Computed values

InGa₃Al₂N₆ (R3, rhombohedral), (0001) plane strained biaxially by +1.5%
functional: PBEsol
atomic volume: 11.9 Å³/atom